Co9Cu (Amm2)
functional: EAM (force field)
lowest ω_opt(Γ) (< 0 if imaginary): 130.5 cm⁻¹

Ga2AlAs3 (Imm2), (010) facet, 18.1 Å thick
functional: MS2
remark: doubtful: it includes the strain energy of another functional's geometry
surface energy σ: 0.71 J/m^2

VNbN2 (Cmc2_1), (110) facet, 7.9 Å thick
functional: r2SCAN+SOC
electronic DOS in a window of about ±0.2 eV centered on the Fermi energy: 0.567 states/eV per atom

LaYAl2O6 (I-42m)
functional: vdW-DF-cx
computed band gap Eg: 3.64 eV

Zr2Si (I4/mcm), (101) facet, 6.2 Å thick
functional: DFT (PBEsol)
surface energy σ: 2.19 J/m^2

ScGaAl2O6 (R3), In substituting for Ga, 1 in 4
functional: DFT (PBE)
remark: doubtful: it includes the strain energy of another functional's geometry
substitution energy: 1.02 eV

ordered Hf0.5Zr0.5SiO4 (I-4m2), neutral vacant O site (Va_O) (site 1 of 2), 36 atoms per supercell
functional: HSE06@PBE
computed largest spacing between adjacent energy levels near the Fermi level: 4.172 eV
computed HOMO-LUMO gap: 4.172 eV

rock-salt HfN
functional: optB86b-vdW
electronic DOS in a window of about ±0.4 eV centered on the Fermi energy: 0.298 states/eV per atom